Computed values

| Crystal | Case | Theory | Remark | Result |
|---|---|---|---|---|
| decomposition of adsorbed Ru(tmm)(CO)$_{2}$ to adsorbed Ru(CO)$_{2}$ and adsorbed trimethylenemethane on Ru(0001) | tmm: trimethylenemethane | harmonic transition-state theory on RPBE//rev-vdW-DF2 | the saddle has no imaginary mode on a rigid slab | log10 of the forward rate constant in s⁻¹ (200 °C) 3.7; log10 of the forward rate constant in s⁻¹ (300 °C) 5.3; log10 of the forward rate constant in s⁻¹ (400 °C) 6.4; log10 of the backward rate constant in s⁻¹ (300 °C, per site at unit coverages) 5.1 |
| the reaction CH3C(N)N* → CH3CN* + N* on Al/Co-terminated CoAl(110) | - | harmonic transition-state theory on optB88-vdW//rev-vdW-DF2 | the same calculation in rev-vdW-DF2 missed its lab check on barriers | log10 of the forward rate constant in s⁻¹ (200 °C) 1.3; log10 of the forward rate constant in s⁻¹ (300 °C) 3.5; log10 of the forward rate constant in s⁻¹ (400 °C) 5.1; log10 of the backward rate constant in s⁻¹ (300 °C, per site at unit coverages) -0.7 |
| elementary step P(CH$_{3}$)$_{3}$* → P(CH$_{3}$)$_{2}$* + CH$_{3}$* on θ-CuAl$_{2}$(001) with Al termination | - | harmonic transition-state theory on optB88-vdW//rev-vdW-DF2 | the same calculation in rev-vdW-DF2 missed its lab check on barriers | log10 of the forward rate constant in s⁻¹ (200 °C) -3.3; log10 of the forward rate constant in s⁻¹ (300 °C) -0.4; log10 of the forward rate constant in s⁻¹ (400 °C) 1.7; log10 of the backward rate constant in s⁻¹ (300 °C, per site at unit coverages) -3.9; log10 of the reaction probability per collision from the gas (300 °C) -6.4 |
| CH$_{2}$NH$_{2}$(a) → CHNH$_{2}$(a) + H(a) on NiSi(111)-Ni/Si | - | harmonic transition-state theory on optB88-vdW//rev-vdW-DF2 | the same calculation in rev-vdW-DF2 missed its lab check on barriers | log10 of the forward rate constant in s⁻¹ (200 °C) 1.4; log10 of the forward rate constant in s⁻¹ (300 °C) 3.6; log10 of the forward rate constant in s⁻¹ (400 °C) 5.1; log10 of the backward rate constant in s⁻¹ (300 °C, per site at unit coverages) 2.0 |
| conversion of adsorbed Ta(CH$_{3}$)$_{3}$Cl and adsorbed AlH$_{3}$Cl into adsorbed TaH(CH$_{3}$)$_{3}$Cl and adsorbed AlH$_{2}$Cl on Al-terminated Al$_{3}$Ta(110) | - | harmonic transition-state theory on r2SCAN+rVV10//rev-vdW-DF2 | the same calculation in rev-vdW-DF2 missed its lab check on barriers | log10 of the forward rate constant in s⁻¹ (200 °C, per site at unit coverages) 6.7; log10 of the forward rate constant in s⁻¹ (300 °C, per site at unit coverages) 7.9; log10 of the forward rate constant in s⁻¹ (400 °C, per site at unit coverages) 8.8; log10 of the backward rate constant in s⁻¹ (300 °C, per site at unit coverages) 7.1 |
| reaction Ti(CH3CH(CH3)O)3(NH3)* → Ti(CH3CH(CH3)O)2(NH3)* + CH3CH(CH3)O* on N/Ti-terminated TiN(100) | - | harmonic transition-state theory on rev-vdW-DF2 | this method missed its lab check on barriers | log10 of the forward rate constant in s⁻¹ (200 °C) -1.3; log10 of the forward rate constant in s⁻¹ (300 °C) 1.2; log10 of the forward rate constant in s⁻¹ (400 °C) 3.0; log10 of the backward rate constant in s⁻¹ (300 °C, per site at unit coverages) 7.6 |
| the reaction Hf(NH2)I2* → Hf(NH)I2* + H* on Hf/N-terminated HfN(100) | - | harmonic transition-state theory on optB88-vdW//rev-vdW-DF2 | the same calculation in rev-vdW-DF2 missed its lab check on barriers; the program warned about an electronic state; the barrier may be too low, as DFT didn't follow the whole path | log10 of the forward rate constant in s⁻¹ (200 °C) 7.4; log10 of the forward rate constant in s⁻¹ (300 °C) 8.4; log10 of the forward rate constant in s⁻¹ (400 °C) 9.1; log10 of the backward rate constant in s⁻¹ (300 °C, per site at unit coverages) 2.8 |
| CC(O)CC(C)O* → CC(C)O* + CCO* on Mo(321) | - | harmonic transition-state theory on r2SCAN+rVV10//rev-vdW-DF2 | the same calculation in rev-vdW-DF2 missed its lab check on barriers | log10 of the forward rate constant in s⁻¹ (200 °C) 1.6; log10 of the forward rate constant in s⁻¹ (300 °C) 3.7; log10 of the forward rate constant in s⁻¹ (400 °C) 5.2; log10 of the backward rate constant in s⁻¹ (300 °C, per site at unit coverages) 0.8 |